First-principles data

LAK with a full core hole on r2SCAN geometries gives an O atom (neighbours Ga at 1.90 Å (which has 4 O), In at 2.24 Å (5 O), In at 2.25 Å (6 O), In at 2.37 Å (5 O)) in InGaZnO<sub>4</sub> in the amorphous phase (sample 3, generated by quenching, no defect introduced, smeared by 1 eV, energy axis anchored to the peak position measured for ZnO) (remark: such values missed their lab check; a learned potential made the glass) an onset energy of the oxygen K-edge NEXAFS spectrum at the 0.25 Mb level of 531.86 eV, an O K-edge XAS centroid (528–548 eV) of 538.09 eV, a position of the 1st of 3 absorption peaks at the O K edge of 533.5 eV, a hν at the 2nd of 3 O K-edge absorption maxima of 537.3 eV and an O K-edge XAS peak energy E<sub>peak</sub> (3rd of 3) of 546.0 eV.
r2SCAN with half a core hole gives an O atom (neighbours In at 2.13 Å (which has 6 O), In at 2.17 Å (5 O), In at 2.18 Å (5 O), In at 2.23 Å (6 O)) in amorphous In-Ga-Zn oxide (In:Ga:Zn = 5:1:6) (defect-free, quenched sample 1, 1 eV broadening, energy scale calibrated to ZnO's measured peak) (remark: such values missed their lab check; a learned potential made the glass) an onset energy of the oxygen K-edge NEXAFS spectrum at the 0.25 Mb level of 531.58 eV, an O K-edge XAS centroid (528–548 eV) of 538.34 eV, a position of the 1st of 2 absorption peaks at the O K edge of 534.1 eV and a hν at the 2nd of 2 O K-edge absorption maxima of 538.7 eV.
LAK with a full core hole on r2SCAN geometries predicts that an O atom (neighbours Ga at 1.81 Å (which has 4 O), Ga at 1.92 Å (5 O), In at 2.18 Å (6 O)) in amorphous multicomponent oxide with In, Ga and Zn cations in a mole ratio of 2:2:1 (sample 1, generated by quenching, no defect introduced, smeared by 1 eV, energy axis anchored to the peak position measured for ZnO) (remark: such values missed their lab check; a learned potential made the glass) has an onset energy of the oxygen K-edge NEXAFS spectrum at the 0.25 Mb level of 532.26 eV, an O K-edge XAS centroid (528–548 eV) of 538.22 eV, a position of the 1st of 3 absorption peaks at the O K edge of 535.8 eV, a hν at the 2nd of 3 O K-edge absorption maxima of 539.6 eV and an O K-edge XAS peak energy E<sub>peak</sub> (3rd of 3) of 543.9 eV.
r2SCAN with a full core hole predicts that an O atom (neighbours Ga at 1.87 Å (which has 4 O), In at 2.04 Å (4 O), In at 2.20 Å (4 O); 2.53 Å from the defect) at an O vacancy (charge 0; the missing O was bonded to 3 In; nearest metals In at 1.8 Å, In at 2.0 Å, In at 2.0 Å, Ga at 3.2 Å and In at 3.6 Å) in amorphous indium gallium oxide with an atomic In:Ga ratio of 1:1 (broadening of 1 eV, energy axis shifted so the ZnO peak matches experiment) (remark: such values missed their lab check; a learned potential made the glass) has an onset energy of the oxygen K-edge NEXAFS spectrum at the 0.25 Mb level of 531.23 eV, an O K-edge XAS centroid (528–548 eV) of 538.64 eV, a position of the 1st of 3 absorption peaks at the O K edge of 533.1 eV, a hν at the 2nd of 3 O K-edge absorption maxima of 536.2 eV and an O K-edge XAS peak energy E<sub>peak</sub> (3rd of 3) of 542.4 eV.